Q: What does optB88-vdW//rev-vdW-DF2 give for Mo(NH2)(CO)5 adsorbed on Mo/N-terminated β-Mo2N(001) (remark: the same calculation in rev-vdW-DF2 missed its lab check)?
A: The formation energy referenced to solid Mo and gas-phase CH₄, H₂O, NH₃ and H₂ is 5.31 eV.

Q: What does PBE0-D3(BJ)/SMD//B3LYP-D4 give for the aqueous oxidation of the Si-Ge bond of SiH(GeH3)(SiH3)-GeH3 (a cluster model of SiGe) by HO2⁻ (3 further explicit waters, etchant at 1 mol/L, multistep oxidation) (remark: this method missed its lab check; ωB97M-V's barriers for Ge and SiGe are far above those from measured etch rates)?
A: The Δ‡G at 25 °C (greatest increase from the reactants or any preceding local minimum) is 47.4 kJ mol⁻¹ and the log10 k (Eyring, per bond, k in s⁻¹, 25 °C, 1 M etchant) is 4.5.

Task: estimate the r²SCAN+rVV10//rev-vdW-DF2 result for the surface reaction CH₃OH_ads → CH₃_ads + OH_ads over Co(0001) (remark: the same calculation in rev-vdW-DF2 missed its lab check; the path may rise further; a lower path, on which other bonds change too, may exist; only an estimate, as no saddle converged).
Answer: Ea from the adsorbed reactant 0.82 eV and apparent activation barrier, referenced to the gas-phase reactant 0.12 eV

Q: What does PBEsol on HSE06 geometries give for the Fe_Si defect in 4H-carborundum (4H polytype, charge -2, spin 2, on the hexagonal site of Si, about Cs symmetry, nucleus: Si with 4 C at 1.81 to 1.91 Å, 3.08 Å from the atom with the most spin) (remark: sensitive to the k-mesh)?
A: The Voronoi atomic spin population ρ is 0.017 electrons.

Task: estimate the ωB97M-V/SMD//B3LYP-D4 result for the reaction of the OH⁻ ion with SiH(GeH₃)₂-H (a cluster model of SiGe) in water that breaks the Si-H bond (associative pathway, 3 additional explicit waters, etchant concentration 1 mol/L) (remark: this method missed its lab check; in ωB97M-V/SMD it lies below a neighboring minimum, so is no barrier from that side).
Answer: free energy of the third activated complex (H transfer) relative to the sum of the individual reactant free energies at 25 °C 57.8 kJ mol⁻¹

Q: What does r²SCAN+rVV10 give for a free-standing (101) slab of polar orthorhombic (Pca21) ZrO₂ with 8 cation layers (polar axis [001], coverage of 3 H₂O per 37 Å² on each face, with 1 H⁺ per 37 Å² shifted from the positive face to the negative face) (remark: not checked against measurements; sensitive to the arrangement of H)?
A: The vacuum level difference between the polar faces (positive minus negative) is -0.25 eV and the ΔIP vs. bare film (bulk VBM reference, mean of both surfaces) is -1.20 eV.

Q: What does scalar-relativistic MP2 give for the sodium–aluminum neutral-atom pair in isolation (energies in the center-of-mass system, classical scattering by the repulsive branch of the lowest state identified) (remark: not checked against measurements)?
A: The transport cross section at 100 eV is 2.31 Å², the transport cross section at 300 eV is 1.31 Å², the transport cross section at 1000 eV is 0.529 Å² and the transport cross section at 3000 eV is 0.210 Å².

Q: What does r2SCAN give for InAs:C (F-43m, N_C = 6.6×10²⁰ cm⁻³, 3.7% of As sites) (periodically repeated neutral impurity, at the pure host's r2SCAN+rVV10 lattice constants, SOC not included) (remark: the same calculation in HSE06 missed its lab check)?
A: The calculated band gap change of the undoped host at the same hole concentration in a jellium background is 0.012 eV, the increase in the optical gap ΔEg,opt (undoped host, equal hole density in jellium) is 0.442 eV, the hole optical effective mass (undoped host, same hole concentration, jellium background) is 0.482 m_0 and the unscreened free-carrier plasma energy of the dopant-free host under p-type jellium doping to the same carrier concentration is 1.37 eV.

Q: What does RPBE//rev-vdW-DF2 give for the reaction CH3C(CH2)NH2* → CH2C(CH2)NH2* + H* on Cu(111)?
A: The Ea from the adsorbed reactant is 1.48 eV and the apparent activation barrier, referenced to the gas-phase reactant is 1.54 eV.

Q: What does transition-state theory with Eckart tunneling on r²SCAN-D4//ωB97X-D3(BJ) give for the gas-phase oxidative addition MoCp2 + H2 → MoH2Cp2 (remark: the same calculation in ωB97M-V missed its lab check on rates; needs a change of spin, so may be far slower; may be far slower at low pressure; a path in another spin may be far faster)?
A: The decadic logarithm of the infinite-pressure rate coefficient in cm³ s⁻¹ molecule⁻¹ for the triplet route at 100 °C is -21.2, the decadic logarithm of the infinite-pressure rate coefficient in cm³ s⁻¹ molecule⁻¹ for the triplet route at 200 °C is -19.0, the decadic logarithm of the infinite-pressure rate coefficient in cm³ s⁻¹ molecule⁻¹ for the triplet route at 300 °C is -17.6 and the decadic logarithm of the infinite-pressure rate coefficient in cm³ s⁻¹ molecule⁻¹ for the triplet route at 400 °C is -16.6.

Task: estimate the r²SCAN+rVV10 result for the reaction GaMe3 → C3H8Ga* + H* (by C-H scission; GaMe3 = trimethylgallium) at a full inhibitor layer of aniline (bound by aniline → C6H6N* + ½ H2; 2.6 per nm²) on clean (110) facet of Mo (slab cell with a surface area of 1.54 nm²) (remark: the inhibitors move aside, over an unknown barrier).
Answer: reacting C–H bond distance at the saddle point 1.29 Å, reacting H–Mo bond distance at the saddle point 2.76 Å and reacting C–Mo bond distance at the saddle point 2.50 Å

Task: estimate the scalar-relativistic MP2 result for the phosphorus–thallium neutral-atom pair in isolation (lowest-energy state found, separate α and β spatial orbitals) (remark: unlike r2SCAN's).
Answer: net number of unpaired electrons at 0.5 Å 0.00, net number of unpaired electrons at 0.6 Å 2 and net number of unpaired electrons at 2 Å 0.00